compound, symmetry, functional, result
orthorhombic InPdSrZn₂, Imm2, r2SCAN, number of 5p electrons per indium atom in filled states 2.9; occupied In 5p band center relative to the Fermi level -2.58 eV
orthorhombic Ag₆Al₆Y, Immm, r2SCAN, number of 4d electrons per yttrium atom in filled states 2.3; occupied Y 4d band center relative to the Fermi level -2.43 eV; number of 4d electrons per silver atom in filled states 9.8; occupied Ag 4d band center relative to the Fermi level -5.79 eV; number of 3p electrons per aluminum atom in filled states 2.6; occupied Al 3p band center relative to the Fermi level -4.12 eV